Task: estimate the HSE06 hybrid DFT result for CdMgSe6Zn4 [Cm, monoclinic] (constrained to the MgCdZn4S6 lattice).
Answer: calculated Eg^dir 3.008 eV

Task: estimate the optB88-vdW result for Al2GaIn2N5 [I-4m2, tetragonal].
Answer: calculated Eg^dir 0.970 eV

Q: What does HSE06 hybrid DFT give for CuInS3Sn [Ama2, orthorhombic]?
A: The calculated Eg^dir is 1.598 eV.

Task: estimate the GGA-PBEsol result for lead(II) zirconate [R-3c, rhombohedral] (constrained to the CaZrO3 lattice).
Answer: calculated Eg^dir 2.719 eV

Q: What does MN12-SX give for Na3AsS4 [I-43m]?
A: The calculated Eg^dir is 2.991 eV and the harmonic average of the effective mass of holes over crystal directions is 1.056 m_e.

Q: What does rev-vdW-DF2 give for Pt3S8Sn [C2/m, monoclinic]?
A: The calculated Eg^dir is 1.073 eV.

Task: estimate the r2SCAN meta-GGA result for Ag2Br2HgI2 [P1, triclinic].
Answer: calculated Eg^dir 1.579 eV

Q: What does TM give for wolframite-type ScTaO4 [P2/c] (+2.4% uniaxial strain along [010])?
A: The calculated Eg^dir is 4.183 eV.

Task: estimate the HSE06 hybrid DFT result for ZnHg4S4Se [P1].
Answer: calculated Eg^dir 0.722 eV

Task: estimate the r2SCAN meta-GGA result for Cd5Hg2S7 [R3m, rhombohedral].
Answer: calculated Eg^dir 0.763 eV

Q: What does r2SCAN+D3(BJ) give for C10H18Br2N4S2Sn [P-1, triclinic]?
A: The calculated Eg^dir is 3.828 eV.

Q: What does mBEEF give for ClMnO3 [Cmc21, orthorhombic] (under 2 GPa)?
A: The calculated Eg^dir is 2.090 eV.